With r²SCAN with HSE06 band edges, we obtain for a film of crystalline RuTi on a-HfO2, with 7 interfacial O atoms per nm² (remark: a learned potential made the glass; doubtful) a hole barrier height of 3.783 eV.